Crystal; Method; Remark; n-type Schottky barrier height [eV]; p-type Schottky barrier height [eV]
RuO₂ in contact with CdTe(110); r²SCAN with HSE06 band edges; "this method failed a lab check: a barrier's change between two contacts on one III–V crystal; this method failed a lab check: a barrier's change between two nitrides or other such compounds on Si or Ge"; 0.51; 0.73